Simulation summary

BaMnF6 in R-3 by r²SCAN+U => energy above the ground-state hull 50 meV per atom, mass density 4.33 g/cm3; vs experimental value: BaMnF6 (BaGeF6 type, R-3m): density = 4.58 g/cm³ (X-ray density)
C6H2O2N2Cl2 in P-1 by r²SCAN+rVV10 => electron effective mass m* 2.70 m₀